formula; symmetry; case; method; remark; result
fluorinated α-Al₂O₃ (0001) surface with an F coverage of 10.2 nm⁻²; -; top Al atom (originally bonded to 3 F and 3 O) carrying 3 OH (the surface has 3 F fewer), rebuilt surface geometry, in-plane cell area 1.37 nm²; r2SCAN+rVV10; "a state may be metastable; the surface has many rebuilt forms, and lower ones may exist"; "Bader atomic charge of Al 2.60 e; total ligand charge by Bader partitioning -2.56 e; outward shift of the Al atom 0.08 angstrom; length of the shortest bond between Al and a surface atom 1.92 angstrom; number of remaining Al–surface bonds 3"
hydroxylated w-ZnO(101̄0) (3.0 terminal OH, 3.0 bridging OH and 3.0 H₂O per nm²); -; reaction O-H* + SiH2(NEt2)2 → O-SiH2(NEt2)* + HNEt2 (first ligand exchange), 1.34 nm² surface cell; r2SCAN+rVV10; "this method missed its lab check on barriers; a higher saddle may lie on the way; a lower path may exist; crowded by its periodic images"; "energy barrier measured from the adsorbed state 0.30 eV; TS energy vs. separated reactants -0.59 eV"
InAlP₂ in the P-4m2 structure with 3.12% substitution of In by Mg (3.4×10²⁰ cm⁻³); -; ordered alloy, periodic dopants in charge state q = 0, undoped lattice parameters from r2SCAN, w/o SOC; r2SCAN; the same calculation in HSE06 missed its lab check; "optical effective mass m*_opt (undoped host, rigid bands, same hole concentration) 0.589 m₀; unscreened plasma energy of the undoped host in the rigid-band approximation at the same hole concentration 0.893 eV"
RuCp2 adsorbed on bare NiSi(010), in the setting Pnma, whose b is the shortest axis; -; coverage 0.89 per nm², intact; r2SCAN+rVV10; "partly dissociated, with a bond stretched by over 18%; the thin slab distorts; the surface is metastable, as it has a lower form"; largest C-H bond length change upon adsorption 0.066 angstrom
otherwise clean Si(001)-2×1, strained by −1.5% in its plane; -; "reaction SiH2Cl* → SiHCl* + H* (decomposition of an adsorbed fragment; the group's H moves to a surface Si atom that is three or more bonds from its site, and its Si atom bonds to a surface Si atom that is two bonds from its site) at the two atoms of one dimer (Si-SiH2Cl and Si-Cl), 2.29 nm² cell"; HSE06-D3(BJ)//r2SCAN+rVV10; "r2SCAN+rVV10 missed its lab check on barriers; a bare dimer is flat rather than buckled in some state; a spin crossing wasn't calculated; the reference surface relaxed to a lower form"; "activation energy Ea 1.08 eV; reverse barrier height Eb,rev 1.49 eV"
monoclinic ZrO2; P21/c; Si on Zr's site next to Ta on Zr's site, in its lowest form at each charge; HSE06; not checked against measurements; "V_rel (q = -1, EF = VBM) 3.0 Å^3; relaxation volume of the defect with charge -1, electron chemical potential at the CBM 3.6 Å^3; slope of defect formation energy vs. (001) biaxial tensile strain, charge state -1, Fermi level at VBM 19 meV/%; linear coefficient of E_f(ε) for uniaxial stress in the [100] direction, ε > 0 in tension, charge state -1, εF at the VBM -100 meV/%"
(001) surface of CuCl₂; -; reaction Cu* + 2 Cl* + H(Me2amd)(g) → Cu vacancy + CuCl(Me2amd)(g) + HCl(g) (Me2amd = N,N'-dimethylacetamidinate) at a top Cu atom (originally bonded to 4 Cl), 1.67 nm² surface cell; RPBE//r2SCAN+rVV10; "r2SCAN+rVV10 missed its lab check on which materials etch; a lower magnetic state may exist; its electronic state is in doubt"; overall reaction energy, normalized per atom removed 1.41 eV
Ta2AlC; P63/mmc; interstitial Nb; PBEsol on r2SCAN geometries; "not checked against measurements; it pushes an atom of Al off its site"; solution energy of Nb relative to bulk Nb 2.85 eV
ZrHfO₄; Pc; Fe atom occupying a Hf lattice site, polar orthorhombic phase, Hf and Zr in alternate (001) planes, charge +1, spin 5/2, about C1 symmetry, nucleus: Fe with 6 O at 1.86 to 2.16 Å, part of the defect and with the most spin; PBEsol on HSE06 geometries; "a lower, rearranged state exists; not a gapped ground state in this method"; net unpaired spin inside the atomic Voronoi polyhedron 3.245 electrons
zinc-blende InP; F-43m; W on In's site, net spin 2 μB at charge +1 and 1 μB at charge 0; HSE06; -; "offset ΔQ of the potential energy curve minima for charge states +1 and 0 1.36 amu^½ Å; largest shift in atomic position between the relaxed +1 and 0 charge states 0.04 angstrom"
rhombohedral AlLaO₃; -; interstitial Ni; r2SCAN with HSE06 band edges; a lower state may be missing; "zero-phonon line energy E_ZPL for capture of an electron by the defect with charge +2 2.76 eV; Franck–Condon relaxation energy on electron trapping by the +2 charge state 1.18 eV; ⟨ħω⟩ (e⁻ capture, initial q = +2) 77 meV; lower bound on the HR factor for electron capture at charge +2 15.3; classical energy barrier to non-radiative electron capture by the defect in charge state +2 0.52 eV; spectral width of the emission at T = 300 K (e⁻ capture, initial q = +2) 0.75 eV"
monoclinic Al₇GaN₈; Cm; Gd atom occupying a Ga lattice site, atomically ordered alloy; DD-RSH-CAM; -; "zero-phonon line energy E_ZPL for capture of an electron by the defect with charge +1 5.12 eV; Franck–Condon relaxation energy on electron trapping by the +1 charge state 0.83 eV; ⟨ħω⟩ (e⁻ capture, initial q = +1) 71 meV; lower bound on the HR factor for electron capture at charge +1 11.6; classical energy barrier to non-radiative electron capture by the defect in charge state +1 5.60 eV; PL peak position for radiative electron capture by the +1 charge state 4.30 eV"
α-quartz SiO2; P3221; Hf on Si's site next to Sn on Si's site, charge +1, spin 1/2, about C1 symmetry, nucleus: O with 1 Si at 1.62 Å and 1 Hf at 1.92 Å, 2.56 Å from the atom with the most spin; r2SCAN on HSE06 geometries; -; "quadrupolar coupling constant χ of oxygen-17 -2.50 MHz; net unpaired spin inside the atomic Voronoi polyhedron 0.061 electrons"
hydroxylated m-HfO₂(001) slab carrying 7.6 bridging OH groups per square nanometre; -; "reaction O-AlMe(OiPr)* + H2O → O-Al(OH)(OiPr)* + CH4 (co-reactant's ligand exchange; following O-H* + AlMe2(OiPr) → O-AlMe(OiPr)* + CH4; the grafted Al is bonded to two O and one OH of the surface), 1.06 nm² supercell"; r2SCAN+rVV10; -; "zero-point vibrational energy (ZPVE) correction to the barrier from the adsorbed state -0.13 eV; change in zero-point energy from the separated reactants to the transition state 0.00 eV; zero-point energy correction to the adsorption energy before reaction 0.13 eV; ZPE correction to the reaction energy from separated reactants to separated products 0.04 eV"
transfer of one oxygen atom from HCOOH* to the surface, leaving CHOH*, on Ir(111) initially covered with 1.9 Cp rings/nm²; -; surface cell area 1.61 nm²; RPBE//rev-vdW-DF2; "the layer has a lower arrangement that the search missed; the clean surface's cell may differ in width"; ΔEa,app (covered − clean), with gas-phase reference states 0.18 eV
the reaction Mo((CH3)3CN)(N(CH3)2)2* → Mo((CH3)3CN)(N(CH3)2)* + N(CH3)2* on Mo/Si-terminated tetragonal MoSi2(110); -; -; rev-vdW-DF2; -; "stretched Mo-N bond length in the TS geometry (bond breaking) 2.90 angstrom; magnitude of the imaginary vibrational wavenumber at the saddle point, slab kept rigid 120 1/cm; net QTAIM charge on the adsorbate in the transition state -0.96 e; ZPE correction to Ea,fwd -0.06 eV"
amorphous Ga-Zn oxide (Ga:Zn = 1:1); -; metal atom (of those within 4 Å) whose 1s level changes most at interstitial H (charge +1); r2SCAN; "such values missed their lab check; a learned potential made the glass; some sites include a lasting rearrangement of the glass"; "mean abs(C_Q) of ⁶⁷Zn for 14 sites with Zn as that atom 29.5 MHz; smallest magnitude of C_Q = e²qQ/h for ⁶⁷Zn among 14 sites where the species is Zn 12.3 MHz; greatest magnitude of C_Q = e²qQ/h for ⁶⁷Zn among 14 sites where the species is Zn 50.0 MHz; SD (1σ) of abs(C_Q) for ⁶⁷Zn over 14 Zn sites 12.0 MHz; average absolute value of e²qQ/h (C_Q) for ⁷¹Ga at 18 such sites occupied by gallium 16.0 MHz; ⁷¹Ga QCC magnitude (C_Q), min. of 18 sites where the metal is Ga 4.7 MHz"
MFM capacitor at 0 V (ferroelectric: tetragonal P4mm BaTiO₃ (001), both electrodes: Al (001)); -; 17 cation planes thick, ending in BaO, fcc Al strained to fit the film, started as one domain, polarity named as it started; r2SCAN+rVV10; "not checked against measurements; the film split into two opposed domains, so its polarization and field are only means; an electrode reconstructed; carriers spilled into the film in r2SCAN+rVV10, so barriers and fields reflect a pinned band edge, not the interface"; out-of-plane polarization of the mid-film structure, evaluated at zero field 8.9 μC cm⁻²
amorphous phase of InGaZnO₄; -; reaction Ga-O + CH3OH → Ga-OCH3 + H-O of one molecule with one Ga-O bond, at one 1.85 Å bond picked as typical, with the attacked Ga bonded to 4 O, and the leaving O to 1 Ga, 1 Zn and 1 In at angles of 112° and 119° to the bond; PBE0-D3(BJ) on r2SCAN+rVV10 geometries; a learned potential made the glass; calculated HOMO–LUMO gap at Γ of the initial molecule-free cell 3.34 eV
wurtzite GaN; -; vacancy-Mn pair (V_Ga–Mn_Ga), charge -3, spin 2, about Cs symmetry, nucleus: Ga with 4 N at 1.90 to 1.95 Å, 3.23 Å from the atom with the most spin; HSE06; "may be spin-contaminated; the isotropic part lacks core polarization"; "⁶⁹Ga principal hyperfine coupling constant (smallest in magnitude) 15.7 MHz; intermediate-magnitude principal value of the ⁶⁹Ga hyperfine tensor 16.4 MHz; principal value of A(⁶⁹Ga) with the greatest magnitude 19.0 MHz"
α-quartz GeO₂; -; interstitial Au; G0W0 from r2SCAN + r2SCAN relaxation energies; "a lower state may be missing; spin-orbit coupling matters here, and is left out; less sure for a partly filled d or f shell; an unsure finite-size correction; the host's gap may be too narrow; not converged with the cell's size; not checked against measurements"; (+2/+1) thermodynamic transition level above the valence band edge 1.76 eV
the reaction Co(Me-amd)2* → Co(CH3NC(CH3)NCH2)(Me-amd)* + H* on Co/Si-terminated CoSi(100) precovered with 10.2 H per nm²; -; 1.56 nm² cell, Me-amd: N,N'-dimethylacetamidinate; harmonic transition-state theory on optB88-vdW//rev-vdW-DF2; "the same calculation in rev-vdW-DF2 missed its lab check on clean surfaces' barriers; the barrier may be far too high, as the path may not begin at the reactant's lowest pose; any barrier to entering the layer is left out; may be too fast, as any rise to the separated fragments isn't counted"; log10 of the reactive sticking coefficient at 300 °C, neglecting site blocking by the layer -0.9
gas-phase reaction CH2CCHCHCHCCH → CH2CCCHCHCCH + H; -; -; a collision-limit estimate on ωB97M-V//PBE0-D3(BJ) with Lindemann falloff; not checked against measurements; log10 of the upper limit to the rate constant in s⁻¹ at 300 °C in 100 Pa of N₂ -15.7
freestanding ZrO₂ membrane with (1̄11) faces and 6 cation layers, derived from the monoclinic P21/c polymorph; -; 2×1 cell, bare, 2 La_Zr + 1 V_O per 89 Å² cell, dopants in the second cation layer; r2SCAN+rVV10; not checked against measurements; "average change in bond vectors upon doping, cation layer 1 counted from the surface near the dopants 0.20 angstrom; average change in bond vectors upon doping, cation layer 2 counted from the surface near the dopants 0.31 angstrom; average change in bond vectors upon doping, cation layer 3 counted from the surface near the dopants 0.10 angstrom; average change in bond vectors upon doping, cation layer 4 counted from the surface near the dopants 0.05 angstrom; average change in bond vectors upon doping, cation layer 5 counted from the surface near the dopants 0.02 angstrom; average change in bond vectors upon doping, cation layer 6 counted from the surface near the dopants 0.02 angstrom"
a-InGaO (In:Ga = 3:1); -; "In atom (bonded to 6 O; 3.94 Å from the defect) at an O vacancy (charge 0; the missing O was bonded to 3 In and 1 Ga; nearest metals In at 1.5 Å, In at 2.4 Å, Ga at 2.5 Å, In at 2.6 Å and In at 2.8 Å)"; r2SCAN; "such values missed their lab check, which had only other elements; a learned potential made the glass; it may ionize in a larger cell; includes a lasting rearrangement of the glass"; "C_Q (e²qQ/h) of ¹¹⁵In 174 MHz; ηQ 0.89"
adsorbate-free W (110) facet; -; "C atom (in C4H9S; bonded to 2 H and 2 C; one of 2 alike) of reacted BuSH (split into C4H9S (on W) and H (on W)), surface coverage 0.88 nm⁻²"; PBEsol ΔSCF on r2SCAN+rVV10 geometries; "not checked against measurements; other products may be lower"; core-level C 1s binding-energy shift (relative to C bonded to 2 H and 2 C in gaseous BuSH, the higher in binding energy of 2 such, after adding the adsorbate-free surface's work function) -1.04 eV
Ta(110) (clean surface); -; ordered monolayer of the thiol C12H10S (R-SH → RS* + ½ H2, R = biphenyl-4-yl), coverage 3.72 molecules nm⁻², 2 per surface cell; r2SCAN+rVV10 on rev-vdW-DF2 geometries; "this kind of calculation missed its lab check; such changes were mostly too negative; a packing with broken molecules is lower, so the layer may not last"; work function shift relative to the uncoated surface -1.87 eV
a-GaZnO (Ga:Zn = 5:1); -; "O atom (neighbours Ga at 1.91 Å (which has 5 O), Zn at 1.92 Å (5 O), Ga at 2.07 Å (5 O), Zn at 2.13 Å (5 O); 3.68 Å from the defect) at an O vacancy (charge 0; the missing O was bonded to 3 Ga; nearest metals Ga at 1.6 Å, Ga at 1.7 Å, Ga at 2.1 Å, Zn at 2.8 Å and Ga at 3.0 Å), broadening of 1 eV, energy axis shifted so the ZnO peak matches experiment"; r2SCAN with half a core hole; "not checked against measurements; a learned potential made the glass"; "O K-edge absorption cross section at the 1st of 2 peaks 0.69 Mb; O K-edge absorption cross section at the 2nd of 2 peaks 1.30 Mb"
β-Si₃N₄(0001) (6.0 OH/nm², 6.0 NH/nm²); -; "C atom (in C10H31N5Ta, which has no bond to the surface; bonded to 3 H and N; one of 10 alike) of reacted Ta(NMe2)5 (turned into C10H31N5Ta (with H from the slab, with no bond to the surface)), surface coverage 0.67 nm⁻²"; PBEsol ΔSCF on r2SCAN+rVV10 geometries; "not checked against measurements; the surface is metastable, as it has a lower form; other products may be lower"; C 1s core-level shift referenced to C with 3 H neighbours and one N neighbour in Ta(NMe2)5 vapour 1.17 eV
polar o-phase (Pca21) HfO₂ (111) film with 6 layers of metal ions and vacuum on both sides; -; c as the polar axis, (1×2) cell, adsorbates: 2 OH⁻ (positive face) and 2 H⁺ (negative face), defects per 90 Å² cell: 2 Al_Hf and 1 V_O, dopant site: outermost cation layer at the negative polar face; r2SCAN+rVV10; "not checked against measurements; includes a lasting rearrangement of the host"; "mean doping-induced bond-vector change in cation layer 1 from the positive polar face 0.00 angstrom; mean doping-induced bond-vector change in cation layer 2 from the positive polar face 0.00 angstrom; mean doping-induced bond-vector change in cation layer 3 from the positive polar face 0.00 angstrom; mean doping-induced bond-vector change in cation layer 4 from the positive polar face 0.01 angstrom; mean doping-induced bond-vector change in cation layer 5 from the positive polar face 0.06 angstrom; mean doping-induced bond-vector change in cation layer 6 from the positive polar face 0.38 angstrom"
a-InZnO (In:Zn = 2:1); -; In atom (bonded to 6 O at 2.09 to 2.55 Å), defect-free, melt-quenched sample 6; HSE06 on r2SCAN geometries; "such values missed their lab check, which had only other elements; a learned potential made the glass; the sign means little, as η is near 1"; C_Q (e²qQ/h) of ¹¹⁵In -259 MHz
O interstitial near the amorphous SiO₂/amorphous InGaZnO₄ interface; -; 6.2 Å into the amorphous SiO2 from interface 2, bonded to 1 O + 1 Si at charge 0; HSE06; one site in one model; "total spin moment in charge state 0 0.00 μ_B; shortest bond length of the O atom, to O, charge state 0 1.443 angstrom; IAO charge of the O atom, charge state 0 -0.48 e"